First-principles data

| crystal | case | method | remark | result |
|---|---|---|---|---|
| hydroxylated monoclinic HfO2(-111), with 2.3 terminal OH and 2.3 bridging OH per nm² | surface O atom (bonded to Hf, and to Hf of the adsorbate; level with the adsorbate-free surface's top heavy atom) beside the adsorbed product of the step O-H* + (O)2Hf(C5H5)(NMe2)* → (O)3Hf(C5H5)* + HNMe2 (earlier: HfCp(NMe2)3 binds at O-H and loses NMe2 as HNMe2, then the grafted group loses NMe2 as HNMe2 to another O-H), coverage 0.76 per nm² | r2SCAN on r2SCAN+rVV10 geometries | the product may have lower forms | Q_Bader of O (ground state) -1.22 e; QTAIM charge of O in the presence of the core hole, including the hole's charge -0.73 e |
| β-silicon nitride | N_{i}, M_tot = 0 μ_B at q = -1, M_tot = 1 μ_B at q = -2, metastable state at q = -1 | DD-r2SCAN | one charge is never the lowest (negative U); such values missed their lab check | reorganisation energy λ for q = -1, starting at the q = -2 equilibrium geometry 2.41 eV; dimensionless Huang–Rhys coupling constant S for the defect relaxing in charge state -1 from its charge -2 geometry 48; accepting-mode phonon energy ħΩ for charge state -1, along the -1/-2 configuration coordinate 47 meV; accepting-mode phonon energy ħΩ for charge state -2, along the -1/-2 configuration coordinate 62 meV; PL FWHM (0 K, hole capture, initial charge -2) 0.65 eV |
| the gas-phase ligand exchange AlH(CH3)2 + BH3 → AlH2(CH3) + BH2CH3 | - | ωB97X-D3(BJ) | - | R_Al–C (reacting bond in reactant 1) 1.95 Å; Al-C Mayer BO (reacting bond, reactant 1) 1.06; q(Al) (Hirshfeld, reactant 1) 0.55 e; reacting B-H bond distance in reactant 2 1.20 Å; Mayer bond order (MBO) of the reactive B–H bond in the second reactant 0.98; Hirshfeld charge of the boron atom in the second reactant 0.18 e |
| the reaction CH* → C* + H* on Al/Co-terminated CoAl(110) | - | harmonic transition-state theory on rev-vdW-DF2 | this method missed its lab check on barriers; a lower minimum than the products' lies just after the saddle | log10 of the reverse rate constant in s⁻¹ at 300 °C, per site at unit coverages 5.3 |
| the reaction Al(CH3)BrCl* → Al(CH3)Br* + Cl* on Al-terminated γ-TiAl(110) | - | harmonic transition-state theory on r2SCAN+rVV10//rev-vdW-DF2 | the same calculation in rev-vdW-DF2 missed its lab check on barriers; the slab's lower magnetic state isn't used | log10 k_fwd (s⁻¹) at 200 °C 10.1; log10 k_fwd (s⁻¹) at 300 °C 10.5; log10 k_fwd (s⁻¹) at 400 °C 10.9; log10 of the reverse rate constant in s⁻¹ at 300 °C, per site at unit coverages 12.0; log10 of the reactive uptake coefficient per gas-surface collision at T = 300 °C 0.0 |
| amorphous InGaZnO4 with an areal OH density of 6.9 groups/nm² | reaction O-H* + O-Sn(NMe2)3* → (O)2Sn(NMe2)2* + HNMe2 (later ligand exchange; following O-H* + Sn(NMe2)4 → O-Sn(NMe2)3* + HNMe2; the grafted Sn is bonded to two O of the surface), 1.16 nm² slab cell | HSE06-D3(BJ)//r2SCAN+rVV10 | not checked against measurements; one patch of a glass that a learned potential made | energy of reaction to the separated products, best of the sites examined 1.45 eV |
| dissociative electron ionisation of an isolated SnOCl molecule giving neutral SnO, Cl⁺ and 2 outgoing electrons | - | CCSD(T)//ωB97X-D3(BJ) | not checked against measurements | Eth (thermochemical, 0 K) 14.57 eV |
| single gas-phase pair of neutral Mn and Ga atoms | classical trajectories on the repulsive branch of the lowest potential curve found, at the stated c.m. energy | scalar-relativistic PBE0 | not checked against measurements | σm at 100 eV 3.60 Å²; σm at 300 eV 2.18 Å²; σm at 1000 eV 1.12 Å²; σm at 3000 eV 0.577 Å² |
| zinc blende GeSi | O_{i}–P_{Ge} complex, an ordered alloy, charge +1, atom: Si with 1 O at 1.60 Å, 1 P at 2.32 Å and 2 Ge at 2.39 Å, 1.6 Å from the defect | PBEsol ΔSCF on r2SCAN geometries | such values missed their lab check; one k-point can split like atoms by about 0.3 eV; the frozen core may make Si's shifts 10 to 20% too large | Si 2p core-level shift relative to the perfect crystal 1.05 eV |
| a-SiO2 slab with 4.1 surface OH per nm² | reaction O-H* + HfCl4 → O-HfCl3* + HCl at a full inhibitor layer of dichlorodimethylsilane (bound by SiMe2Cl2 + H* → SiC2H6Cl* + HCl; 2.8 per nm²), lateral cell area: 1.45 nm² | ωB97M-V//r2SCAN+rVV10 | not checked against measurements; one patch of a glass that a learned potential made; the slab has a lower form | TS energy relative to separated reactants 0.16 eV; activation barrier relative to the adsorbed state 0.74 eV; shift of the transition-state energy by the inhibitor, inhibited less uninhibited surface, each at its best site 0.87 eV; reaction energy from the separated reactants to the adsorbed products -0.28 eV; reaction energy from the separated reactants to the separated products 0.15 eV |
| bcc Mo(110) / one sheet of graphene / bcc Mo(110) junction | layers from the bottom up, 6:8:6 surface unit cells, at most 2.3% strain, close-packed rows turned 7° then 7° layer by layer, zigzag rows for the sheet | r2SCAN+rVV10 | an idealized interface; a layer is distorted or partly rebuilt | interlayer spacing (between the graphene and the upper Mo) 2.67 Å; shortest C-Mo distance (between the graphene and the upper Mo) 2.21 Å |
| an extra Cu atom in amorphous W36Si14N50 | relaxed from the largest voids, mean over sites | r²SCAN | a learned potential made the glass | Bader charge of Cu at the transition state of the easiest hop 0.40 e; Cu Bader volume in the transition state for the lowest-barrier migration hop 12.3 Å³; atomic magnetic moment of Cu at the saddle of the minimum-barrier hop 0.0 μB; dNN(Cu) at the saddle point of the lowest-barrier hop 1.99 Å |